Relaxed structures from a DFT study of interstitial F near the interface of amorphous Al2O3 on amorphous InGaZn4O7

They can include metastable forms and reference structures, such as a clean host or a free molecule. Learned potentials proposed many of the starting structures, and made any amorphous part.

A periodic cell (Al52FGa11In11O155Zn44, charge -1), relaxed in HSE06:
274
Lattice="11 0 0 0 11 0 0 0 25.5228" pbc="T T T"
O 2.182 0.289 0.021
Al 3.622 1.315 0.033
Zn 3.599 4.339 0.063
Zn 0.566 1.321 0.178
O 5.542 3.884 0.183
Zn 2.385 6.865 0.184
O 8.587 7.766 0.198
Al 10.709 4.573 0.33
Zn 5.098 8.624 0.312
Ga 6.623 0.478 0.5
Zn 10.557 7.877 0.478
In 7.572 5.832 0.649
O 6.988 9.709 0.56
O 3.208 8.788 0.734
Zn 8.623 2.259 1.437
O 3.016 5.603 1.423
O 5.998 7.21 1.4
O 3.977 1.833 1.69
O 10.447 1.538 1.829
O 6.86 1.327 2.112
O 7.788 3.935 2.074
O 10.883 4.468 2.113
O 0.825 7.606 2.143
In 7.738 8.441 2.109
In 5.74 3.183 2.27
Zn 4.472 6.524 2.377
Zn 1.364 5.73 2.53
O 8.582 6.551 2.551
Zn 2.362 8.864 2.554
Zn 10.718 10.875 2.781
Ga 3.061 0.945 3.042
O 9.527 9.348 2.957
O 1.688 10.655 3.046
Zn 0.34 2.794 3.151
O 4.88 4.869 3.305
In 8.93 4.81 3.637
Zn 10.495 7.707 3.591
O 3.788 7.911 3.616
O 6.953 9.573 3.636
O 2.186 2.435 3.786
O 4.396 0.007 3.859
Zn 6.301 0.632 3.867
O 5.554 2.535 4.362
O 1.956 5.466 4.426
Zn 5.282 8.932 4.437
In 3.432 3.863 4.623
Ga 8.637 10.002 4.592
O 10.214 3.394 4.686
O 10.275 0.154 4.778
Zn 5.761 5.705 4.837
O 0.917 8.381 4.914
O 9.945 6.3 5.011
Zn 2.604 7.316 5.077
Zn 1.038 10.33 5.14
O 7.58 5.001 5.293
O 7.672 0.413 5.363
O 6.347 7.356 5.562
Zn 4.245 0.45 5.747
In 0.388 4.84 5.724
O 8.923 8.621 5.775
Zn 9.418 1.533 5.942
Ga 8.123 6.852 5.906
O 4.631 4.631 6.081
O 2.389 0.205 6.216
In 6.44 3.21 6.187
O 5.099 9.733 6.195
In 10.729 7.955 6.632
O 1.796 3.581 6.662
O 3.243 7.728 6.851
Zn 6.63 10.8 6.922
O 5.362 1.449 7.026
Zn 1.51 1.655 7.038
O 8.181 2.448 7.151
Zn 5.319 8.129 7.238
O 0.552 6.161 7.409
Zn 2.736 9.575 7.479
O 10.691 1.469 7.602
O 0.732 9.442 7.57
O 8.735 6.913 7.73
Zn 4.672 5.113 7.97
O 6.244 4.041 8.189
Zn 2.316 6.785 8.238
Ga 1.961 3.832 8.521
O 5.592 6.751 8.542
O 6.758 9.638 8.457
Zn 4.231 1.187 8.593
Zn 9.696 2.863 8.558
Zn 0.032 10.844 8.672
Zn 6.989 2.375 8.815
Zn 7.294 5.629 8.847
O 2.542 2.115 8.884
Zn 10.232 5.728 8.95
O 3.826 10.302 8.928
O 3.102 5.121 9.105
In 8.325 8.513 9.157
O 0.377 4.02 9.397
O 8.774 4.473 9.353
O 9.487 10.137 9.698
O 5.685 1.405 9.939
O 2.353 7.741 9.856
O 8.549 2.051 10.088
Zn 5.689 10.237 10.1
O 10.44 7.128 10.266
O 1.168 10.976 10.275
O 7.53 7.09 10.42
Zn 5.519 7.27 10.408
In 2.838 9.612 10.703
Ga 8.542 0.374 10.826
In 2.15 1.693 10.991
Ga 8.415 3.688 11.124
Ga 1.08 7.272 11.061
O 4.751 8.837 11.241
Zn 3.466 5.097 11.259
Ga 5.4 2.467 11.409
O 3.699 3.175 11.442
O 6.597 3.893 11.371
Zn 0.389 4.42 11.368
Zn 10.766 9.98 11.413
O 7.162 10.381 11.377
O 3.499 0.313 11.815
Zn 8.971 6.961 11.751
O 9.587 4.947 11.856
O 1.699 5.774 12.036
O 4.944 6.139 11.953
O 1.187 8.82 12.036
O 0.715 2.681 12.114
O 9.772 0.442 12.161
O 9.398 8.674 12.631
Zn 6.46 5.295 12.805
O 8.474 2.669 12.911
Zn 4.74 7.856 12.994
O 5.644 1.63 13.14
Ga 10.2 1.988 13.096
Zn 7.723 9.582 13.05
Al 4.12 0.541 13.423
O 7.989 6.248 13.628
Zn -0.001 8.602 13.701
Zn 9.652 5.278 13.82
O 3.003 7.548 13.861
Al 2.008 6.077 14.018
Ga 7.13 2.419 14.14
O 6.325 8.355 14.098
O 3.179 1.688 14.242
Zn 1.574 2.74 14.16
Zn 4.327 3.248 14.153
O 2.778 4.461 14.209
O 0.211 6.694 14.205
O 0.234 1.256 14.348
O 10.608 3.768 14.404
O 6.188 4.063 14.364
O 4.215 10.015 14.373
O 7.221 10.634 14.638
O 1.237 9.642 14.819
Al 2.845 8.924 14.942
Al 7.525 7.338 14.987
Al 5.771 9.816 15.312
Al 0.4 0.044 15.523
O 7.842 1.887 15.772
O 8.954 7.928 15.837
O 1.809 5.981 15.933
Al 8.143 0.174 16.008
Al 0.212 6.705 16.022
O 9.766 10.468 15.967
Al 10.836 3.804 16.125
Al 5.929 4.813 16.079
O 4.372 5.728 16.058
O 4.562 3.256 16.197
Al 2.992 4.503 16.171
O 6.802 6.404 16.248
O 1.568 3.304 16.284
O 5.402 0.231 16.586
O 10.132 5.441 16.573
O 3.101 8.371 16.573
O 6.195 8.873 16.726
O 1.021 0.676 16.934
O 7.472 4.178 16.9
O 0.283 8.153 17.026
Al 9.72 8.999 16.97
Al 4.879 1.81 17.172
O 9.893 2.926 17.244
Al 7.998 2.569 17.509
Al 3.575 6.577 17.46
Al 1.743 2.048 17.559
Al 8.624 5.325 17.552
O 7.777 10.922 17.71
Al 1.845 8.612 17.807
Al 6.531 7.513 17.867
O 3.111 4.792 17.962
O 3.364 1.424 18.051
Al 6.014 10.153 18.06
O 6.192 2.514 18.187
O 7.853 6.538 18.543
O 5.04 6.741 18.518
O 2.382 7.203 18.64
O 9.558 9.429 18.691
O 1.676 10.041 18.747
O 1.147 2.957 18.939
O 4.324 9.776 18.865
O 8.824 1.874 19.033
Al 10.239 3.049 19.096
O 9.18 4.53 19.12
Al 3.12 10.979 19.09
Al 8.926 0.112 19.218
O 6.508 8.819 19.189
F 5.849 0.482 19.373
Al 2.557 4.236 19.516
Al 5.76 3.167 19.748
O 3.978 3.155 20.126
O 6.442 4.78 20.08
O 1.15 5.298 20.08
Al 8.179 5.602 20.149
Al 5.19 6.044 20.136
Al 9.967 8.46 20.082
O 10.637 0.264 20.346
O 0.676 8.322 20.297
Al 5.008 8.826 20.311
Al 2.019 6.985 20.362
O 9.299 6.964 20.491
Al 1.05 10.091 20.472
O 2.454 0.234 20.731
O 3.582 5.593 20.659
O 7.925 10.884 20.669
O 10.552 3.03 20.942
O 3.29 8.323 20.985
Al 6.33 0.46 21.076
O 5.963 2.185 21.216
O 5.795 7.289 21.206
Al 0.588 4.366 21.425
O 5.286 10.113 21.556
Al 10.761 1.449 21.696
O 9.538 9.133 21.692
Al 4.281 2.656 21.846
O 8.369 5.522 22.044
O 2.2 3.777 22.066
O 1.839 6.586 22.164
Al 9.018 7.274 22.21
Al 8.547 10.511 22.271
O 0.922 10.072 22.42
Al 2.368 0.288 22.51
Al 3.288 5.341 22.526
O 9.308 1.172 22.647
O 3.946 1.163 22.737
Al 2.991 8.065 22.716
O 1.121 1.613 22.905
O 4.706 4.092 22.857
O 6.873 0.368 22.961
O 10.798 4.795 22.975
Al 5.956 7.267 23.039
O 7.647 7.9 23.057
O 4.202 6.83 23.212
O 10.418 7.449 23.314
Al 5.039 10.561 23.318
Al 8.971 4.582 23.356
Al 10.638 9.255 23.414
O 7.566 3.392 23.451
O 3.261 9.853 23.469
Al 7.923 1.683 23.589
Al 0.806 6.335 23.648
Al 1.666 3.246 23.766
O 8.991 9.939 23.93
Al 6.047 4.242 24.011
O 5.752 8.913 24.032
O 2.303 5.087 24.129
O 6.515 5.905 24.228
O 1.917 7.888 24.174
Al 7.72 8.875 24.558
O 3.011 2.709 24.782
O 5.053 0.412 25.042
Al 2.118 9.558 24.986
O 0.396 3.143 25.085
O 9.095 4.755 25.135
O 0.303 9.515 25.126
O 8.009 1.446 25.299
O 0.388 6.138 25.438

A periodic cell (Al52FGa11In11O155Zn44, charge +1), relaxed in HSE06:
274
Lattice="11 0 0 0 11 0 0 0 25.5228" pbc="T T T"
O 2.133 0.344 0.066
Al 3.578 1.368 0.088
Zn 3.559 4.413 0.057
Zn 0.516 1.366 0.221
O 5.521 3.958 0.193
O 8.52 7.774 0.167
Al 10.643 4.592 0.36
Zn 2.183 6.977 0.392
Zn 5.049 8.637 0.395
Ga 6.612 0.506 0.517
Zn 10.47 7.915 0.478
O 6.958 9.736 0.578
In 7.523 5.83 0.675
O 3.16 8.847 0.787
Zn 8.596 2.284 1.44
O 2.971 5.622 1.442
O 5.979 7.213 1.425
O 3.951 1.887 1.728
O 10.407 1.558 1.857
O 6.849 1.365 2.115
O 7.763 3.967 2.079
O 10.844 4.475 2.142
O 0.855 7.597 2.105
In 7.726 8.451 2.112
In 5.713 3.207 2.284
Zn 4.442 6.518 2.39
O 8.617 6.578 2.538
Zn 1.349 5.69 2.594
Zn 2.357 8.895 2.641
Zn 10.715 10.886 2.797
O 9.533 9.348 2.938
Ga 3.05 0.961 3.071
O 1.675 10.681 3.066
Zn 0.329 2.783 3.18
O 4.866 4.877 3.32
In 8.945 4.821 3.63
Zn 10.494 7.703 3.559
O 3.792 7.913 3.63
O 6.957 9.582 3.639
O 4.405 0.003 3.837
O 2.171 2.441 3.822
Zn 6.311 0.637 3.858
O 5.527 2.535 4.376
Zn 5.282 8.946 4.436
O 1.963 5.452 4.455
Ga 8.646 10 4.59
O 10.212 3.385 4.712
In 3.446 3.849 4.655
O 10.282 0.142 4.785
Zn 5.767 5.717 4.836
O 0.94 8.371 4.867
O 9.971 6.296 5.005
Zn 2.619 7.293 5.087
Zn 1.036 10.319 5.183
O 7.679 0.419 5.345
O 7.591 5.008 5.279
O 6.37 7.368 5.547
Zn 4.28 0.483 5.718
In 0.396 4.819 5.742
O 8.945 8.619 5.772
Zn 9.435 1.541 5.915
Ga 8.144 6.851 5.888
O 4.659 4.639 6.092
O 2.431 0.214 6.202
In 6.464 3.219 6.178
O 5.082 9.737 6.201
In 10.762 7.932 6.597
O 1.841 3.572 6.668
O 3.277 7.699 6.849
Zn 6.643 10.797 6.896
O 5.397 1.452 7.019
Zn 1.535 1.656 7.002
O 8.21 2.447 7.132
Zn 5.345 8.112 7.208
O 0.589 6.151 7.411
Zn 2.819 9.573 7.424
O 0.79 9.434 7.501
O 10.732 1.449 7.587
O 8.772 6.89 7.707
Zn 4.72 5.115 7.97
O 6.283 4.029 8.194
Zn 2.348 6.774 8.238
O 6.794 9.65 8.434
Zn 9.737 2.845 8.516
Ga 2.018 3.811 8.519
O 5.652 6.749 8.519
Zn 4.264 1.161 8.564
Zn 0.093 10.815 8.633
Zn 7.026 2.348 8.784
Zn 7.355 5.608 8.807
O 2.602 2.106 8.917
O 3.868 10.282 8.921
Zn 10.299 5.702 8.955
O 3.157 5.096 9.124
In 8.344 8.494 9.085
O 8.835 4.451 9.321
O 0.443 3.994 9.404
O 9.551 10.079 9.668
O 5.723 1.378 9.914
O 2.434 7.687 9.878
O 8.616 2.014 10.052
Zn 5.731 10.224 10.072
O 10.529 7.092 10.278
O 1.209 10.932 10.26
O 7.594 7.076 10.387
Zn 5.585 7.266 10.374
In 2.889 9.581 10.677
Ga 8.608 0.333 10.757
In 2.205 1.647 10.981
Ga 8.496 3.649 11.075
Ga 1.161 7.219 11.08
Zn 3.532 5.074 11.195
O 4.809 8.82 11.229
O 6.676 3.828 11.348
O 7.214 10.378 11.344
Ga 5.464 2.419 11.385
Zn 0.493 4.357 11.357
Zn 10.822 9.901 11.362
O 3.776 3.155 11.571
Zn 9.05 6.923 11.685
O 3.529 0.272 11.826
O 9.692 4.877 11.806
O 5.004 6.11 11.916
O 1.252 8.778 12.047
O 9.799 0.342 12.15
O 0.778 2.61 12.136
O 1.778 5.729 12.07
Zn 6.522 5.249 12.723
O 9.465 8.599 12.671
O 8.552 2.626 12.887
Zn 4.773 7.813 12.935
Ga 10.251 1.889 13.045
Zn 7.855 9.613 12.976
O 5.69 1.565 13.12
Al 4.159 0.508 13.424
O 8.098 6.166 13.488
Zn 9.775 5.223 13.741
Zn 0.093 8.57 13.697
O 3.087 7.511 13.895
Zn 4.303 3.236 13.977
Al 2.075 6.052 14.026
O 6.423 8.303 14.036
Ga 7.162 2.399 14.058
Zn 1.585 2.692 14.179
O 3.213 1.641 14.273
O 6.187 4.008 14.28
O 2.787 4.429 14.277
O 0.306 6.662 14.253
O 0.211 1.232 14.401
O 10.694 3.759 14.429
O 4.299 9.964 14.364
O 7.297 10.6 14.62
Al 7.682 7.26 14.8
O 1.32 9.632 14.836
Al 2.915 8.899 14.953
Al 5.889 9.67 15.163
Al 0.447 0 15.544
O 7.869 1.917 15.72
O 8.996 7.843 15.812
Al 8.292 0.236 15.883
O 6.806 6.291 15.948
O 9.806 10.381 15.908
Al 5.914 4.686 15.981
O 1.913 6.009 16.033
Al 10.859 3.775 16.145
O 4.415 5.682 16.087
Al 0.284 6.684 16.064
O 4.615 3.226 16.167
Al 3.035 4.433 16.191
O 1.583 3.251 16.322
O 5.387 0.199 16.575
O 10.198 5.423 16.615
O 3.155 8.379 16.603
O 6.354 8.826 16.718
Al 9.727 8.943 16.944
O 0.887 0.619 17.039
O 7.409 4.154 16.983
Al 4.85 1.797 17.15
O 0.316 8.164 17.056
O 9.839 2.974 17.271
Al 3.492 6.547 17.408
Al 6.474 7.182 17.439
Al 7.969 2.515 17.521
O 7.86 0.076 17.628
Al 1.692 1.986 17.593
Al 8.689 5.237 17.57
Al 6.303 10.274 17.728
Al 1.884 8.633 17.834
O 3.334 1.403 17.993
O 3.14 4.766 17.986
O 6.181 2.335 18.259
O 7.807 6.551 18.383
O 5.058 6.808 18.42
O 9.438 9.447 18.648
O 2.394 7.208 18.672
O 1.956 10.041 18.823
O 1.126 2.955 18.948
O 4.355 9.513 19.004
O 8.815 1.913 19.081
Al 10.229 3.077 19.136
O 9.186 4.58 19.178
O 5.83 9.51 19.243
Al 3.303 0.122 19.261
Al 8.978 0.172 19.291
Al 2.52 4.235 19.524
F 4.943 0.701 19.774
Al 5.733 3.168 19.766
O 6.398 4.826 20.016
Al 5.135 6.081 20.042
O 3.955 3.202 20.149
O 1.104 5.294 20.093
Al 8.12 5.63 20.14
Al 9.91 8.522 20.058
O 0.615 8.349 20.209
O 10.621 0.247 20.302
Al 1.938 6.971 20.377
O 9.092 7.091 20.43
Al 1.104 10.085 20.48
O 7.722 10.893 20.581
O 3.539 5.674 20.65
Al 4.755 8.795 20.668
O 2.418 0.309 20.799
O 10.551 3.015 20.96
O 5.716 7.357 21.136
O 3.082 8.418 21.101
Al 6.151 0.512 21.166
O 5.979 2.277 21.279
Al 0.56 4.363 21.457
O 9.463 9.206 21.646
Al 10.74 1.426 21.709
O 5.193 10.101 21.721
Al 4.24 2.716 21.884
O 8.349 5.567 22.021
O 2.183 3.787 22.072
O 1.761 6.608 22.187
Al 8.942 7.333 22.188
Al 8.413 10.522 22.239
O 0.864 10.1 22.403
Al 3.237 5.378 22.541
Al 2.322 0.334 22.578
O 9.225 1.162 22.563
O 3.929 1.199 22.758
Al 2.853 8.082 22.827
O 1.068 1.637 22.947
O 4.667 4.158 22.869
O 6.811 0.396 22.968
O 10.746 4.815 22.979
O 7.555 7.983 22.998
Al 5.896 7.295 23.082
O 4.145 6.888 23.176
O 10.362 7.498 23.27
O 7.533 3.429 23.441
Al 8.924 4.626 23.361
Al 10.568 9.31 23.419
O 3.171 9.893 23.548
Al 4.96 10.583 23.45
Al 7.888 1.716 23.573
Al 0.739 6.351 23.683
Al 1.633 3.287 23.804
O 8.912 9.965 23.902
Al 6.018 4.28 24.018
O 2.239 5.108 24.128
O 5.687 8.919 24.101
O 6.489 5.947 24.197
O 1.834 7.895 24.264
Al 7.653 8.903 24.563
O 2.997 2.752 24.794
O 5.008 0.449 25.099
O 0.358 3.179 25.11
O 9.037 4.769 25.142
O 0.231 9.566 25.13
Al 2.051 9.607 25.065
O 7.982 1.476 25.283
O 0.285 6.162 25.445

A periodic cell (Al52Ga11In11O155Zn44), relaxed in r2SCAN:
273
Lattice="11 0 0 0 11 0 0 0 25.5228" pbc="T T T"
Al 3.615 1.314 0.058
Zn 3.575 4.354 0.067
Zn 0.558 1.324 0.185
O 5.53 3.881 0.179
O 8.546 7.725 0.163
Zn 2.267 6.888 0.322
Al 10.667 4.578 0.363
Zn 5.069 8.597 0.371
Ga 6.62 0.466 0.508
Zn 10.503 7.88 0.474
O 6.981 9.696 0.572
In 7.533 5.779 0.674
O 3.184 8.789 0.776
Zn 8.609 2.266 1.416
O 5.986 7.166 1.42
O 2.982 5.565 1.46
O 3.954 1.836 1.711
O 10.422 1.532 1.821
O 6.863 1.327 2.115
O 7.758 3.937 2.078
O 0.843 7.58 2.111
In 7.734 8.424 2.116
O 10.835 4.466 2.154
In 5.702 3.166 2.29
Zn 4.447 6.495 2.398
Zn 1.342 5.692 2.592
O 8.645 6.562 2.555
Zn 2.346 8.862 2.618
Zn 10.723 10.871 2.793
O 9.533 9.34 2.947
O 1.673 10.651 3.033
Ga 3.044 0.927 3.067
Zn 0.326 2.759 3.161
O 4.87 4.853 3.334
In 8.941 4.796 3.642
Zn 10.482 7.676 3.562
O 3.785 7.891 3.626
O 6.944 9.557 3.651
O 2.157 2.416 3.803
O 4.401 10.96 3.831
Zn 6.31 0.593 3.851
O 5.487 2.485 4.391
Zn 5.254 8.939 4.449
O 1.95 5.449 4.455
Ga 8.645 9.998 4.595
O 10.204 3.344 4.712
In 3.42 3.828 4.678
O 10.284 0.146 4.785
Zn 5.738 5.737 4.841
O 0.922 8.359 4.871
O 9.953 6.283 5.034
Zn 2.604 7.287 5.088
Zn 1.018 10.306 5.233
O 7.564 5.001 5.281
O 7.67 0.419 5.351
O 6.351 7.369 5.58
Zn 4.313 0.523 5.705
In 0.378 4.808 5.756
O 8.928 8.619 5.784
Zn 9.446 1.564 5.905
Ga 8.129 6.847 5.919
O 4.649 4.643 6.104
O 2.456 0.237 6.175
In 6.46 3.228 6.178
O 5.068 9.749 6.213
In 10.748 7.938 6.626
O 1.846 3.571 6.661
O 3.276 7.716 6.839
Zn 6.658 10.783 6.913
O 5.416 1.449 7.049
Zn 1.541 1.641 7.025
O 8.216 2.461 7.13
Zn 5.372 8.144 7.257
O 0.589 6.152 7.433
Zn 2.848 9.594 7.4
O 0.787 9.504 7.45
O 10.725 1.478 7.586
O 8.759 6.891 7.738
Zn 4.697 5.107 7.987
O 6.267 4.028 8.21
Zn 2.364 6.785 8.23
O 6.771 9.596 8.429
Zn 9.718 2.861 8.531
Ga 1.994 3.826 8.525
Zn 4.247 1.174 8.578
O 5.608 6.748 8.55
Zn 0.068 10.84 8.639
Zn 7.004 2.325 8.77
O 2.575 2.107 8.891
Zn 7.311 5.616 8.86
Zn 10.264 5.716 8.946
O 3.866 10.288 8.923
O 3.129 5.12 9.129
In 8.362 8.5 9.183
O 8.812 4.468 9.338
O 0.416 3.998 9.422
O 9.542 10.134 9.694
O 5.699 1.388 9.931
O 2.372 7.726 9.855
O 8.57 2.032 10.045
Zn 5.707 10.223 10.072
O 10.438 7.145 10.246
O 1.175 10.971 10.261
O 7.536 7.059 10.439
Zn 5.527 7.278 10.406
In 2.855 9.608 10.691
Ga 8.575 0.371 10.814
In 2.142 1.704 10.989
Ga 8.431 3.679 11.087
Ga 1.084 7.258 11.05
Zn 3.465 5.126 11.224
O 6.605 3.926 11.322
O 4.776 8.843 11.261
O 7.21 10.316 11.32
Ga 5.404 2.5 11.358
Zn 0.421 4.406 11.38
Zn 10.802 9.99 11.423
O 3.699 3.201 11.498
Zn 8.994 6.929 11.746
O 3.484 0.315 11.812
O 9.615 4.938 11.85
O 4.938 6.148 11.954
O 1.197 8.803 12.043
O 1.708 5.776 12.055
O 9.779 0.42 12.19
O 0.726 2.676 12.183
O 9.406 8.621 12.669
O 8.441 2.625 12.799
Zn 6.483 5.323 12.757
Zn 4.747 7.851 12.999
Zn 7.744 9.559 13.012
O 5.633 1.637 13.085
Ga 10.17 1.99 13.138
Al 4.137 0.537 13.407
O 8.012 6.22 13.632
Zn 0.03 8.536 13.69
Zn 9.683 5.265 13.812
O 3.026 7.531 13.902
Ga 7.098 2.449 14.028
Zn 4.302 3.277 14.061
Al 2.02 6.075 14.064
O 6.346 8.304 14.149
Zn 1.569 2.663 14.159
O 3.205 1.668 14.278
O 6.174 4.091 14.311
O 2.701 4.421 14.257
O 0.233 6.628 14.266
O 4.25 9.994 14.333
O 0.207 1.215 14.398
O 10.398 3.644 14.432
O 7.192 10.637 14.56
O 1.244 9.597 14.815
Al 7.595 7.297 14.993
Al 2.878 8.933 14.954
Al 5.802 9.766 15.274
Al 0.345 10.949 15.519
O 7.848 1.891 15.626
Al 8.138 0.174 15.909
O 9.098 7.723 15.895
O 9.684 10.345 15.884
O 1.846 6.019 16.041
O 4.606 3.259 16.14
Al 10.676 3.671 16.148
Al 5.884 4.777 16.055
O 4.331 5.685 16.055
Al 0.195 6.691 16.109
O 1.43 3.229 16.247
Al 2.936 4.416 16.176
O 6.8 6.392 16.261
O 5.374 0.199 16.56
O 10.128 5.344 16.606
O 3.238 8.509 16.606
O 6.507 8.98 16.735
O 7.446 4.155 16.922
O 0.813 0.484 17.047
Al 9.753 8.943 16.973
Al 4.832 1.821 17.133
O 0.369 8.207 17.105
O 9.786 2.71 17.325
Al 7.921 2.469 17.363
Al 1.557 1.94 17.497
Al 8.544 5.41 17.516
Al 3.505 6.423 17.485
O 7.812 0.248 17.703
O 3.239 1.544 17.821
Al 6.418 7.485 17.815
Al 2.002 8.768 17.859
O 3.044 4.666 17.976
Al 6.056 10.317 18.008
O 6.211 2.359 18.156
O 5.06 6.496 18.478
O 7.807 6.643 18.574
O 2.44 7.248 18.64
O 9.409 9.469 18.645
O 1.009 2.887 18.891
O 2.253 10.176 18.88
Al 10.173 3.116 19.148
O 9.248 4.651 19.066
O 5.928 8.842 19.055
O 5.067 0.205 19.35
Al 8.902 0.214 19.254
O 8.481 2.142 19.319
Al 3.323 0.747 19.425
Al 2.518 4.038 19.537
Al 6.804 2.872 19.742
Al 9.968 8.555 20.037
O 6.683 4.614 20.061
O 1.162 5.271 20.062
Al 5.281 5.735 20.07
Al 8.264 5.679 20.143
O 0.702 8.47 20.131
O 10.583 0.336 20.194
O 3.545 2.592 20.153
Al 1.913 6.995 20.309
Al 1.156 10.207 20.362
O 9.421 7.005 20.467
Al 5.004 8.536 20.536
O 7.716 10.812 20.53
O 3.702 5.247 20.638
Al 6.047 0.279 20.892
O 2.322 0.432 20.878
O 10.516 3.042 20.977
O 3.291 8.229 20.968
O 6.013 2.061 21.082
O 5.862 7.054 21.149
Al 0.542 4.404 21.453
O 9.467 9.195 21.617
Al 10.759 1.423 21.708
Al 4.361 2.554 21.733
O 5.293 9.869 21.652
O 8.396 5.577 22.017
O 2.092 3.8 22.108
O 1.828 6.587 22.115
Al 9.044 7.322 22.183
Al 8.374 10.476 22.215
O 0.831 10.149 22.38
O 9.212 1.114 22.509
Al 3.288 5.243 22.49
Al 2.319 0.318 22.63
O 4.028 1.074 22.698
Al 2.982 7.998 22.74
O 4.721 3.975 22.799
O 6.806 0.301 22.957
O 1.049 1.627 23.016
O 10.747 4.854 22.991
Al 5.98 7.164 23.049
O 7.62 7.924 22.99
O 4.218 6.757 23.13
O 10.441 7.521 23.271
O 7.554 3.364 23.374
Al 8.926 4.609 23.357
Al 10.589 9.331 23.415
Al 5.038 10.511 23.37
Al 7.88 1.64 23.541
O 3.217 9.81 23.469
Al 0.801 6.35 23.657
Al 1.651 3.262 23.804
O 8.927 9.941 23.896
Al 6.027 4.171 23.993
O 2.306 5.094 24.133
O 5.729 8.82 24.087
O 6.549 5.832 24.178
O 1.931 7.835 24.207
Al 7.676 8.856 24.551
O 3.04 2.701 24.758
Al 2.104 9.529 25.012
O 5.027 0.367 25.078
O 0.411 3.17 25.144
O 9.054 4.711 25.145
O 0.284 9.51 25.118
O 7.98 1.455 25.266
O 0.33 6.141 25.432
O 2.171 0.288 25.489
